{"formula": "monoclinic Nb-W-Mo compound NbW₂Mo₈", "sg": "C2/m", "case": "neutral C interstitial (Cᵢ), pure-element reservoirs, 33-atom supercell", "xc": "SOGGA", "remark": "doubtful: it includes the strain energy of another functional's geometry", "formation energy E_f [eV]": 0.91}
{"formula": "SrMg2In9", "sg": "P4/mmm", "case": "neutral C interstitial, 24-atom cell, from the pure elements", "xc": "DFT (r2SCAN)", "formation energy E_f [eV]": 2.14}
{"formula": "monoclinic NaZnSO₄F", "sg": "C2/c", "xc": "DD-RSH-CAM", "calculated max. energy gap near E_F [eV]": 9.854, "calculated energy separation between the highest filled and lowest empty states [eV]": 9.854}
{"formula": "orthorhombic Nb₅B₂As", "sg": "Fmmm", "case": "neutral As vacancy (V_As), pure-element reservoirs, 32-atom supercell", "xc": "DFT (r2SCAN)", "formation energy E_f [eV]": 5.41}
{"formula": "monoclinic silicon dioxide (SiO₂)", "sg": "C2/c", "case": "vanadium substitutional on Si (site 1 of 2), with 4.17% vanadium", "xc": "hybrid DFT (HSE06)", "lattice parameter a [Å]": 14.04, "length of lattice vector b [Å]": 5.005, "c [Å]": 8.938, "avg. dopant–NN distance (4 neighbors) [Å]": 1.759, "lattice volume change on a per-atom basis [%]": 0.665}
{"formula": "orthorhombic K₂NaLi₃Ni₂O₄", "sg": "C222", "xc": "DFT (PBEsol)", "ΔH_f [eV atom⁻¹]": -1.18}
{"formula": "Ti₂GaC MAX phase", "sg": "P6₃/mmc", "case": "Pt substitutional on Ga (Pt_Ga), 1 out of 8", "xc": "optB88-vdW", "N(E) within ~0.4 eV of E_F [states/eV per atom]": 0.501}
{"formula": "monoclinic Fe-Ni-Cu compound Fe₃Ni₂Cu", "sg": "C2", "xc": "DFT (PBEsol)", "mean interatomic distance between iron and its 12 nearest neighbouring atoms [Å]": 2.494}
{"formula": "orthorhombic strontium copper oxide (SrCu₂O₂)", "sg": "Fddd", "xc": "hybrid DFT (HSE06)", "calculated max. energy gap near E_F [eV]": 3.211, "calculated energy separation between the highest filled and lowest empty states [eV]": 3.211, "observed": "SrCu2O2 (I41/amd): band gap 3.2 eV (p-type)"}
{"formula": "trigonal CsAgTeCl₆", "sg": "P312", "case": "(112̄0) slab, d_slab = 10.4 Å", "xc": "hybrid DFT (HSE06)", "electron affinity [eV]": 4.25}
{"formula": "trigonal scandium copper germanide (ScCuGe)", "sg": "P31m", "case": "Al substitutional on Ge (Al_Ge) (next to 3 Cu and 6 Sc), 1 out of 9", "xc": "hybrid DFT (HSE06)", "substitution energy [eV]": 1.43}
{"formula": "tetragonal lead diselenide (PbSe₂)", "sg": "I4/mcm", "case": "As substitutional on Se (As_Se), 1 out of 16", "xc": "PBEsol+SOC", "remark": "doubtful: it includes the strain energy of another functional's geometry", "substitution energy [eV]": 0.64}
{"formula": "tetragonal hafnium titanium nickel silicide (HfTiNiSi₂)", "sg": "I4̄m2", "case": "Sc substitutional on Hf (Sc_Hf), 1 out of 5", "xc": "optB86b-vdW", "remark": "doubtful: it includes the strain energy of another functional's geometry", "substitution energy [eV]": -0.50}
{"formula": "francium selenide (Fr₂Se)", "case": "(110) film, ≈15 Å thick, Fr → Cs substitution at the outermost Fr sites", "xc": "HSE12", "calculated minimum direct band gap [eV]": 2.410}
{"formula": "rhombohedral Ga₈NP₇", "sg": "R3", "case": "neutral Ga vacancy (V_Ga) (site 4 of 4), 32 atoms per supercell", "xc": "DFT (r2SCAN)", "maximum change in position of a host atom [Å]": 0.358}
{"formula": "tetragonal Sr-Rh-Au-Ga compound SrRhAuGa₂", "sg": "P4/nmm", "case": "neutral Sr vacancy (V_Sr), pure-element reservoirs, 30-atom supercell", "xc": "DFT (r2SCAN)", "formation energy E_f [eV]": 3.75}
{"formula": "tetragonal Ca-Mg-Y-Zn compound CaMgYZn", "sg": "P4mm", "case": "(110) slab, d_slab = 7.6 Å", "xc": "HSE12s", "vacuum work function [eV]": 3.18}
{"formula": "tetragonal Ca-Mg-Sc-Ru compound CaMg₂₆Sc₁₈Ru₉", "sg": "P4/mmm", "xc": "DFT (PBEsol)", "N(E) within ~0.4 eV of E_F [states/eV per atom]": 0.471}
{"formula": "cubic zinc lead selenide (ZnPb₃Se₄)", "sg": "Pm3̄m", "xc": "DFT (LDA)", "atomic volume [Å^3/atom]": 25.0}
{"formula": "monoclinic yttrium scandium nitride (Y₅ScN₆)", "sg": "C2/m", "xc": "hybrid DFT (HSE06)", "calculated max. energy gap near E_F [eV]": 1.075, "calculated energy separation between the highest filled and lowest empty states [eV]": 1.075}
{"formula": "orthorhombic InGa₅P₄As₂", "sg": "C222", "case": "Si substitutional on Ga (Si_Ga) (site 1 of 3), 1 out of 10", "xc": "DFT (LDA)", "calculated max. energy gap near E_F [eV]": 0.623, "calculated energy separation between the highest filled and lowest empty states [eV]": 0.000}
{"formula": "Mg4Zn4S3O2SeTe2", "sg": "Pmm2", "xc": "LAK", "remark": "doubtful: it includes the strain energy of another functional's geometry", "E_mix (ref. Zn₈S₃O₂SeTe₂ and Mg₈S₃O₂SeTe₂, both Pmm2) [meV atom⁻¹]": 9.200}
{"formula": "Hf5In2", "sg": "C2/m", "xc": "DFT (PBEsol)", "lattice parameter a [Å]": 13.65, "length of lattice vector b [Å]": 3.101, "c [Å]": 7.642, "ρ [g cm⁻³]": 12.46, "average nearest-neighbour interatomic distance [Å]": 3.046, "β (conventional cell) [°]": 112.4}
{"formula": "orthorhombic gallium aluminum arsenide (GaAl₂As₃)", "sg": "Pmn2₁", "case": "(010) slab, d_slab = 12.1 Å", "xc": "HISS", "ionization potential (IP) [eV]": 5.84}